DFT results

Formula	Space group	System	Theory	Remark	Result
Ta2CP	P4/mmm	-	PBE+rVV10L	-	near-Fermi-level density of states (DOS, window half-width ≈ 0.4 eV) 0.451 states/eV per atom
MnS2	P-1	-	PBE+D3(BJ)	doubtful: the gap is so narrow that the bands may be inverted	harmonic mean of the directional hole effective masses 1.200 m0
PbAuNa (110)	Fmmm	9.8 Å thick film	optB88-vdW	-	calculated energy gap 0.0 eV
SC16 AlAs	-	neutral As on the Al site (As_Al), 32-atom simulation cell	PBEsol	-	mean radial shift ⟨Δr⟩ of the defect's first neighbours (negative if inward) 0.027 angstrom; maximum host-atom displacement Δr_max 0.310 angstrom
GaMn	-	thin (101)-oriented layer, roughly 9 Å in thickness, a {111} face of the cubic parent, outermost gallium substituted with tin	PBEsol	-	calculated energy gap 0.0 eV
In3As2Sb	I-4m2	Te substituting for Sb, 1 in 5	revPBE	doubtful: it includes the strain energy of another functional's geometry	ΔE_sub -0.4 eV
AlGa5P6 (010)	Cm	11.5 Å thick film	PET-MAD-S 1.6+D3(BJ) (machine-learned potential)	-	γ_surf 1.0 J/m2
ZrTi2	P6/mmm	(10-10) surface, 8.1 Å film	PBEsol	-	average distance from each atom to its closest neighbor 2.707 angstrom; distance between the top and bottom atomic planes of the slab 6.524 angstrom; shortest interatomic distance 2.573 angstrom